Simulation summary

| Formula | Space group | System | Functional | Remark | Result | expt. |
|---|---|---|---|---|---|---|
| InSc₇N₈ | C2/m | (010) in-plane biaxial strain of +1% | GGA-PBEsol | doubtful | electron effective mass m* 0.26 m₀ | - |
| Sn₂LaKO₆ | Amm2 | - | SevenNet-0+D3(BJ) (machine-learned potential) | - | lowest q = 0 optical phonon frequency ν_opt (minus sign if imaginary) 32.28 cm-1 | - |
| La2OSe2 | - | sheet | GGA-PBE | - | mean 2D Young's modulus 152.7 N/m | - |
| Al₃GaP₂As₂ | R3m | - | PBE+D3 | - | formation enthalpy -0.53 eV/atom | - |
| layered LiCoO2 | R-3m | +1.5% uniaxial strain along [0001] | GGA-PBE | - | mean transverse normal strain -0.209 % | - |
| wurtzite CuI | - | - | r²SCAN | - | calculated VBM–CBM gap 1.65 eV | CuI (F-43m): band gap = 3.0 eV |
| Nb₅Hf₃N₈ | Fmm2 | (001) in-plane biaxial strain of +1.5% | GGA-PBEsol | - | strain-induced change in total energy 9.253 meV/atom; average in-plane stress (tensile positive) 9.310 GPa | - |
| Co2Ni3Cu3 | P4mm | +2% biaxial strain in the (110) plane | GGA-PBEsol | doubtful | maximum local spin moment 1.608 μB; strain-induced change in total energy 4.438 meV/atom | - |
| wurtzite AlP | P63mc | - | GGA-PBE | - | cell volume per atom 20.9 A^3/atom | - |
| TiNi | I4/mmm | - | PW91 | - | net magnetization 0.04 μB per atom | - |
| P | - | nanosheet, ε_biax = +1.6% in plane | SevenNet-l3i5 (machine-learned potential) | - | lowest q = 0 optical phonon frequency ν_opt (minus sign if imaginary) 137.5 cm-1 | - |
| Nb₃TaS₈ | P2/m | - | r²SCAN | - | electronic density of states near the Fermi level (within about 0.4 eV) 0.459 states/eV per atom | - |
| In4PAs2Sb | Cm | - | GGA-PBEsol | - | cell volume per atom 28.9 A^3/atom | - |
| PtRbCsCl₆ | F-43m | under 3 GPa pressure | GGA-PBE | - | calculated direct gap E_g,dir 1.655 eV | - |
| SnTiPb₂O₆ | R3m | with the lattice vectors of Pb₂ZrSnO₆ | GGA-PBE | - | average nearest-neighbor distance ⟨d_NN⟩ 2.075 Å; mean bond length between the Ti site and its 6 nearest neighbours 2.061 Å | - |
| EuGaO3 | C2/m | - | SevenNet-l3i5 (machine-learned potential) | without LO-TO splitting | highest phonon wavenumber at q = 0 (without LO–TO splitting) 588 cm-1 | - |
| GeSnO₂ | P4mm | - | optB88-vdW | without LO-TO splitting | highest phonon wavenumber at q = 0 (without LO–TO splitting) 398 cm-1 | - |
| HfZrNbN3 | P-3m1 | - | PET-OMat-S (machine-learned potential) | - | elastic modulus C44 170.9 GPa; Poisson's ratio (Voigt–Reuss–Hill average) 0.295; polycrystalline longitudinal sound velocity 6.596 km/s; v_t (polycrystal) 3.558 km/s; elastic Debye temperature θ_D 522.3 K | - |
| Rb6Mn2O7 | P21/c | - | PBE+U | - | net magnetization 0.00 μB per atom | - |
| AlIn₂P₃ | I-4m2 | with the lattice vectors of In₂AlAs₃ | GGA-PBEsol | - | elastic modulus C33 74.21 GPa; elastic modulus C44 42.21 GPa; Poisson's ratio (Voigt–Reuss–Hill average) 0.186; polycrystalline longitudinal sound velocity 4.904 km/s; v_t (polycrystal) 3.046 km/s; elastic Debye temperature θ_D 336.1 K | - |
| PbCd4Se5 | Imm2 | -0.75% biaxial strain in the (010) plane | WC | - | electron effective mass m* 0.66 m₀ | - |
| Pb₂SSe | C2/m | (001) plane strained biaxially by +3%, remaining dimensions unchanged | GGA-PBEsol | - | strain-induced change in total energy 19.40 meV/atom; average in-plane stress (tensile positive) 3.602 GPa | - |
| TaAlCa₂O₆ | I4/m | - | LDA | - | cell volume per atom 10.8 A^3/atom | - |
| SnSiC₂ | P6₃mc | uniaxial strain ∥ [0001]: -1.5% | GGA-PBE | - | mean transverse normal strain 0.219 % | - |